[r2SCAN meta-GGA] Au2BiGe2 (I4/mmm, no. 139): ħω_p = 5.74 eV, Fermi-surface rms average of v_F = 8.19 ×10⁵ m/s, ρ_0 × λ = 13.7 ×10⁻¹⁶ Ω m², minimum plasma frequency = 3.85 eV, max. plasma freq. = 6.48 eV, product of bulk resistivity and mean free path (ρ_0λ) along the optimal axis = 11.2 ×10⁻¹⁶ Ω m²
[r2SCAN meta-GGA] Co3Ga4Ru (Pmmm, no. 47): ħω_p = 3.84 eV, Fermi-surface rms average of v_F = 5.21 ×10⁵ m/s, ρ_0 × λ = 18.4 ×10⁻¹⁶ Ω m², minimum plasma frequency = 3.22 eV, max. plasma freq. = 4.41 eV, product of bulk resistivity and mean free path (ρ_0λ) along the optimal axis = 14.7 ×10⁻¹⁶ Ω m²